tetragonal SnHgCu2Te4 (I-42m)
functional: r2SCAN+rVV10
volumetric expansion from zero-point vibrations relative to the static lattice: 0.35 % of volume
volume V at T = 300 K: 30.01 A^3/atom
theoretical density at a temperature of 300 K: 6.62 g cm⁻³
static bulk modulus: 52 GPa
volumetric elastic modulus at 0 K: 51 GPa
volumetric elastic modulus at 300 K: 50 GPa
observed: density 6.66 g/cm³ (tetragonal, directly measured, not X-ray)

CuIn4SbS8 (R3m), holes
functional: r2SCAN with spin–orbit coupling
remark: The undoped crystal's own electrons and holes change the coefficient by 10 μV/K or more up to 10²⁰ per cm³ at 300 K, up to 10²⁰ at 600 K and up to 10²¹ at 900 K, and the second set's often at heavier doping and lower temperature too. Those values, of which some even have their sign reversed, hang on the gap, and on giving electrons and holes the same relaxation time. r2SCAN usually makes a gap too narrow. HSE06 gives these bands a gap of 0.36 eV
Seebeck coefficient at 300 K and a carrier concentration of 1e+18 cm⁻³: -25 μV K⁻¹
Seebeck coefficient at 300 K and a carrier concentration of 1e+19 cm⁻³: 38 μV K⁻¹
Seebeck coefficient at 300 K and a carrier concentration of 1e+20 cm⁻³: 228 μV K⁻¹
Seebeck coefficient at 300 K and a carrier concentration of 1e+21 cm⁻³: 71 μV K⁻¹

BiMgTeO$_6$ (P-31c)
functional: r²SCAN
remark: has imaginary modes
softest phonon mode frequency (negative if unstable): -341 cm⁻¹

AgCuFe$_2$O$_4$ (P-6m2)
functional: r2SCAN+U
centroid of the Ag-projected phonon DOS: 119 cm⁻¹
centroid of the Cu-projected phonon DOS: 158 cm⁻¹
centroid of the Fe-projected phonon DOS: 238 cm⁻¹
centroid of the O-projected phonon DOS: 445 cm⁻¹

ZnInAlSe$_4$ (I-4)
functional: r2SCAN with spin–orbit coupling
n$_i$(900 K): 5.3e+14 per cm³

CsVS$_2$ (C2/c), at 600 kelvin
functional: r2SCAN+rVV10
grain-interior phonon thermal conductivity parallel to a at 100 nm grain size: 0.66 W m⁻¹ K⁻¹
grain-interior phonon thermal conductivity parallel to b at 100 nm grain size: 0.35 W m⁻¹ K⁻¹
phonon thermal conductivity in the c direction inside one 100 nm grain: 2.2 W m⁻¹ K⁻¹

Ag3FeV2O8 (C2/c)
functional: r2SCAN+U
maximum phonon frequency: 905 cm⁻¹
highest longitudinal-optic mode frequency at the Brillouin zone centre: 900 cm⁻¹
phonon band center: 323 cm⁻¹
first-moment Debye temperature: 619 K
largest phonon band gap: 242 cm⁻¹
ZPVE: 60.0 meV per atom

Ag2ZnGeTe4 (I-4)
functional: HSE06 with spin–orbit coupling
n$_i$(600 K): 1.6e+16 per cm³
n$_i$(900 K): 4.5e+17 per cm³

YSc5N6 (C2/m), holes
functional: r2SCAN with spin–orbit coupling
remark: The undoped crystal's own electrons and holes change the coefficient by 10 μV/K or more up to 10¹⁹ per cm³ at 600 K and up to 10²⁰ at 900 K, and the second set's often at heavier doping and lower temperature too. Those values, of which some even have their sign reversed, hang on the gap, and on giving electrons and holes the same relaxation time. r2SCAN usually makes a gap too narrow. HSE06 gives these bands a gap of 0.94 eV
maximum PF/τ at 300 K: 9.7 ×10¹⁰ W/(m K² s)
maximum PF/τ at 600 K: 27 ×10¹⁰ W/(m K² s)
maximum PF/τ at 900 K: 51 ×10¹⁰ W/(m K² s)

Ca$_3$AsN (Pm-3m), hole transport
functional: HSE06 with spin–orbit coupling
maximum PF/τ at 300 K: 4.5 ×10¹⁰ W/(m K² s)
maximum PF/τ at 600 K: 15 ×10¹⁰ W/(m K² s)
maximum PF/τ at 900 K: 30 ×10¹⁰ W/(m K² s)

BeCdGe$_2$As$_4$ (I-4)
functional: r²SCAN
remark: signs depend on the cell's orientation
electronic contribution to the Pockels coefficient r$_{41}$: 3.71 pm/V
electronic contribution to the Pockels coefficient r$_{63}$: 3.85 pm/V
electronic contribution to the Pockels coefficient r$_{51}$: 0.78 pm/V
electronic contribution to the Pockels coefficient r$_{13}$: 0.80 pm/V

Cu$_2$BeSiTe$_4$ (I-42m)
functional: r2SCAN+rVV10 and r2SCAN
position of the strongest infrared absorption band: 319 cm⁻¹
integrated molar absorption coefficient of the strongest IR band: 795 km/mol
total IR intensity: 1670 km/mol
max. polar LO freq.: 475 cm⁻¹

Ga$_2$SnSe$_4$ (Cccm), conduction-band electrons
functional: r2SCAN with spin–orbit coupling
maximum PF/τ at 300 K: 15 ×10¹⁰ W/(m K² s)
maximum PF/τ at 600 K: 33 ×10¹⁰ W/(m K² s)
maximum PF/τ at 900 K: 46 ×10¹⁰ W/(m K² s)

palladium(II) selenide (PdSe) (P4$_2$/m)
functional: r²SCAN
percent a-axis strain at 1% volumetric strain: 0.36
percentage change in lattice constant c for a volume change of 1%: 0.28

BaAg$_2$ZnF$_8$ (P-1)
functional: r²SCAN
rms displacement of Ag along the a axis at 298 K: 0.120 Å
root mean square displacement (RMSD) of Ag along the crystallographic b axis at 298 K: 0.104 Å
r.m.s. amplitude of thermal vibration of Ag along the c-axis at T = 298 K: 0.119 Å
rms displacement of Ba along the a axis at 298 K: 0.110 Å
root mean square displacement (RMSD) of Ba along the crystallographic b axis at 298 K: 0.122 Å
r.m.s. amplitude of thermal vibration of Ba along the c-axis at T = 298 K: 0.102 Å

MnCr2TeO8 (Cmmm), at 300 K
functional: r2SCAN+U
grain-interior phonon thermal conductivity parallel to a at 100 nm grain size: 17 W m⁻¹ K⁻¹
grain-interior phonon thermal conductivity parallel to b at 100 nm grain size: 14 W m⁻¹ K⁻¹
phonon thermal conductivity in the c direction inside one 100 nm grain: 25 W m⁻¹ K⁻¹